Computed values

* Sc4PdAl3 (space group P4/mmm): r²SCAN resistivity times mean free path along worst axis 37.4 ×10⁻¹⁶ Ω m²